Computed values

crystal	case	theory	remark	desorption energy of the gas-phase product [eV]
Cl-terminated α-cristobalite SiO2(101) (4.9 Cl nm⁻²)	etch step (*O)3SiCl + HCl(g) + H2O(g) → (*O)2SiCl2 + *OH + H2O(g) (HCl breaking the Si-O back bond, with H2O as the proton's relay), lateral cell size: 1.63 nm²	HSE06-D3(BJ)//r2SCAN+rVV10 with a ωB97M-V cluster correction	not checked against measurements; a better way to the gas may need less	0.41
Si(100)-(2×1), with one F on each dimer atom	etch step (*Si)2SnF2 → the surface without it + SnF2(g) (SnF2 leaving; once the site has reacted with 1 F2; Sn in place of the reacting Si atom), 1.18 nm² cell	RPBE//r2SCAN+rVV10	r2SCAN+rVV10 missed its lab check on desorption; the product is barely a minimum	0.11
β-Si3N4(0001) slab capped with 6.0 OH/nm² and 6.0 NH/nm²	etch step (*N)2(*NH)Si(OH) + HF(g) + NH3(g) → (*N)(*NH)SiF(OH) + *NH + NH3(g) (HF breaking the Si-N back bond (to *N), with NH3 as the proton's relay), lateral cell size: 1.50 nm²	rev-vdW-DF2//r2SCAN+rVV10	not checked against measurements; a better way to the gas may need less; the surface is metastable, as it has a lower form	0.37